Simulation summary

Task: estimate the DFT (r2SCAN) result for S1 Sc4 Se3 (Cmmm, orthorhombic).
Answer: DOS within ~0.4 eV of E_F 0.500 states/eV per atom

Q: What does DFT (r2SCAN) give for a neutral Mg vacancy (next to 1 Ga, 10 Mg and 1 Zn) in Ga1 Mg14 Zn1 (P-6m2, hexagonal) (cell size N_atoms = 48) (remark: doubtful)?
A: The DOS within ~0.4 eV of E_F is 0.331 states/eV per atom.

Task: estimate the hybrid DFT (HSE06) result for Al3 Pd1 (Pnma, orthorhombic).
Answer: DOS within ~0.4 eV of E_F 0.240 states/eV per atom

Q: What does DFT-PBEsol give for Ag1 B2 Cu4 Pd11 (P4/mmm, tetragonal) (pair arrangement: intermediate)?
A: The DOS within ~0.4 eV of E_F is 0.540 states/eV per atom.